MgPtO3 [Cmcm] by r²SCAN -> average Bader charge of Mg 1.78 e, average Bader charge of Pt 1.55 e, average Bader charge of O -1.11 e